We ran r²SCAN+rVV10 on In_4/4H-SiC(0001) with each topmost Si atom capped by one H (lowest in energy among the flat-lying isomers) and found that its shortest In-In bond length in the cluster is 2.96 Å, its distance to the nearest surface H atom is 2.32 Å, its Σq_Bader over the cluster atoms is 0.20 e, its Σm_Hirshfeld over the cluster atoms (spin only) is 0.0 μ_B and its binding energy of the cluster to the surface, relative to the free cluster in the same frozen geometry (positive if bound) is 0.75 eV.